Relaxed structures from a DFT study of the aqueous cleavage of the Ge-O bond of Ge(OH)F2-OGe(OH)3 (a cluster model of GeO2) by H3PO4; 3 further explicit waters

They can include metastable forms and fragments. Learned potentials proposed many of the starting structures.

An intermediate (2 F, 2 Ge, 13 H, 12 O and 1 P atoms, singlet), relaxed in B3LYP-D4 in a continuum of water:
30
pbc="F F F"
O -2.101 0.235 3.547
Ge -1.631 0.626 1.893
O -2.838 -0.186 0.863
O -1.583 2.322 1.467
O 0.037 0.004 1.577
Ge 1.339 0.621 0.094
O 1.569 -1.184 -0.323
F 2.687 0.56 1.312
F 2.427 1.083 -1.304
O -0.819 0.228 -3.48
P -0.925 -0.237 -2.006
O -0.329 -1.659 -1.833
O -2.455 -0.251 -1.734
O -0.213 0.723 -1.06
O 0.809 -2.407 2.158
O 1.599 0.913 -3.919
O 0.918 2.355 0.532
H 1.325 -2.528 2.972
H -3.172 -1.021 1.236
H -0.672 2.518 1.101
H 1.533 -1.754 0.471
H 0.15 0.487 -3.744
H 1.969 0.979 -3.01
H 0.231 -0.931 1.909
H -2.68 -0.266 -0.749
H 0.153 -3.123 2.153
H 2.123 0.226 -4.362
H 0.519 -1.606 -1.19
H -1.493 0.607 4.208
H 1.525 2.667 1.222

An intermediate (2 F, 2 Ge, 13 H, 12 O and 1 P atoms, singlet), relaxed in B3LYP-D4 in a continuum of water:
30
pbc="F F F"
O 1.179 -1.909 -1.516
Ge -0.129 -1.014 -2.292
O -0.308 -1.457 -3.995
O -1.638 -1.573 -1.508
O 0.07 0.741 -2.189
Ge -0.304 1.899 -0.894
O 0.894 2.908 -0.034
F -0.64 3.23 -2.068
F -1.979 1.966 -0.318
O 0.047 -1.264 2.278
P -0.799 -0.177 1.569
O -1.249 0.809 2.661
O -2.086 -0.832 0.971
O 0.024 0.473 0.459
O -0.617 3.238 2.445
O 2.704 -0.286 -0.047
O 0.611 -3.253 0.815
H 1.829 -1.316 -1.037
H 0.419 -1.127 -4.549
H -2.429 -1.408 -2.049
H 1.499 2.356 0.488
H 0.271 -2.103 1.7
H -0.976 1.818 2.57
H -1.974 -1.156 0.02
H -0.078 3.534 3.196
H -0.043 3.333 1.655
H 1.897 0.045 0.394
H 3.194 -0.762 0.641
H -0.15 -3.848 0.719
H 0.762 -2.867 -0.084

The products' complex (2 F, 2 Ge, 13 H, 12 O and 1 P atoms, singlet), relaxed in B3LYP-D4 in a continuum of water:
30
pbc="F F F"
O -2.533 0.447 3.947
Ge -1.61 0.456 2.43
O -2.767 -0.249 1.244
O -1.303 2.112 1.929
O -0.112 -0.47 2.504
Ge 1.837 1.304 -0.429
O 2.135 -0.434 -0.101
F 3.513 1.776 0.102
F 2.201 1.867 -2.082
O -0.672 -0.389 -3.149
P -0.628 -0.395 -1.607
O 0.119 -1.678 -1.092
O -2.112 -0.478 -1.203
O 0.065 0.832 -1.028
O -0.505 -2.922 1.428
O 1.469 0.333 -4.274
O 1.048 2.484 0.647
H -1.416 -3.221 1.576
H -3.187 -1.069 1.558
H -0.442 2.215 1.446
H 3.056 -0.629 0.139
H 0.213 -0.132 -3.638
H 1.882 0.892 -3.583
H -0.242 -1.394 2.156
H -2.352 -0.403 -0.204
H -0.473 -2.668 0.486
H 2.088 -0.402 -4.416
H 1.01 -1.43 -0.684
H -1.987 0.686 4.715
H 1.704 2.959 1.184
